Simulation summary

We ran a collision-limit estimate on PBE0-D3(BJ) on the gas-phase reaction Zr(NMe2)3(NEt2) → Zr(NMe2)3 + NEt2 (remark: not checked against measurements) and found that its common logarithm of an upper bound on the high-pressure-limit rate constant in s⁻¹ at 200 °C is -19.0, its common logarithm of an upper bound on the high-pressure-limit rate constant in s⁻¹ at 300 °C is -12.2 and its common logarithm of an upper bound on the high-pressure-limit rate constant in s⁻¹ at 400 °C is -7.5.